First-principles data

SiClOCH(CH₂N(CH₃)₂)(CH₃) adsorbed on the Ni termination of δ-Ni₂Si(100) (unit cell with b < a < c) by r²SCAN+rVV10//rev-vdW-DF2 (remark: the same calculation in rev-vdW-DF2 missed its lab check) → formation energy (against CH4(g), NH3(g), H2O(g), SiH4(g), HCl(g) and H2(g)) 0.73 eV
CHC adsorbed on Rh(111) precovered with 6.0 O per nm², 1.01 nm² cell by RPBE//rev-vdW-DF2 (remark: the same calculation in rev-vdW-DF2 missed its lab check on clean surfaces) → formation energy (against CH4(g) and H2(g)) 4.11 eV, change in adsorption energy from the clean surface (positive if weaker) 0.90 eV
O interstitial in 3:2:1 (In:Ga:Zn) amorphous In-Ga-Zn oxide, at a site where it rests at charge 0 as a peroxide ion, with O bonded to In at 2.11 Å, In at 2.34 Å, In at 2.56 Å, and O bonded to In at 2.17 Å, In at 2.26 Å, In at 2.31 Å, Fermi level at the conduction band minimum, against ½O2 by HISS (remark: a learned potential made the glass; not checked against measurements, and a related check on crystals missed; a single hole may be bound too weakly; one site in one model; includes a lasting rearrangement of the glass) → formation energy (charge -1) 0.11 eV
adsorbed Si₂ on the Al-terminated γ-TiAl(110) surface by optB88-vdW//rev-vdW-DF2 (remark: the same calculation in rev-vdW-DF2 missed its lab check) → formation energy (against SiH4(g) and H2(g)) -0.72 eV